1. La2LuSn [P4/mmm]: phonons alone in PBEsol, at 300 K electron λ_mfp(300 K) 2.4 nm